First-principles data

When cubic Ge2 In2 O7 in Fd-3m is calculated with PBEsol, the lattice constant a is 9.766 Å, the density is 6.944 g/cm³, the mean distance to the nearest neighbour is 1.953 Å, the shortest distance from In to its first shell of neighbours is 2.114 Å and the longest distance from In to its first shell of neighbours is 2.114 Å.
When trigonal F6 Fe1 Li1 Rb2 in P-3m1 is calculated with PBE, the net magnetic moment is 0.50 μB per atom.